At the PBEsol level, the (110) facet of RuCoGa2 (P4/mmm, no. 123) (4.1 Å film) shows a theoretical band gap of 0.0 eV.
According to SevenNet-l3i5 (machine-learned potential), CrCS (Pmn21) (remark: doubtful: it relaxed to a cell whose proportions differ from the given one's by over 8%) has a bulk modulus of 145 GPa.
At the PET-MAD-S 1.6 (machine-learned potential) level, Zr substituting for Hf in HfTi2N3 (P-3m1) (1 in 4) shows a substitution energy of 0.1 eV.
According to PBEsol, the (100) facet of β-GaAlO3 (C2/m, no. 12) (11.9 Å film) (remark: doubtful: it includes the strain energy of another functional's geometry) has a surface energy of 0.6 J/m2.
At the WC level, the (110) facet of pyrite-type ZnSe2 (9.0 Å film) (remark: doubtful: it includes the strain energy of another functional's geometry) shows a surface energy of 0.5 J/m2.
According to SevenNet-0 (machine-learned potential), Ge2SnSiO8 (Pmmm, no. 47) has a formation energy of -1.8 eV/atom.
At the HSEsol level, a neutral S vacancy (next to 1 Hg and 3 Mg) in MgHgS2 (R3m) (28-atom cell) shows a theoretical widest gap near the Fermi level of 2.001 eV and a theoretical gap between filled and empty levels of 2.001 eV.
At the PBEsol level, FeAl (R-3m, no. 166) shows a resistivity times mean free path, ρλ (mean over directions) of 5.938 10⁻¹⁶ Ω m², a resistivity times mean free path, ρλ (in the basal plane) of 5.925 10⁻¹⁶ Ω m² and a resistivity times mean free path, ρλ (along c) of 5.964 10⁻¹⁶ Ω m².